Computed values

When IrO* dissociation to Ir* and O* on the Ir(111) surface is calculated with rev-vdW-DF2 (remark: a much lower path may exist), the r(Ir···O) of the scissile bond in the transition structure is 2.42 Å, the magnitude of the imaginary vibrational wavenumber at the saddle point, slab kept rigid is 174 cm⁻¹, the total net Bader charge of the adsorbed species in the TS geometry is -0.67 e and the zero-point energy correction to the forward activation energy is -0.02 eV.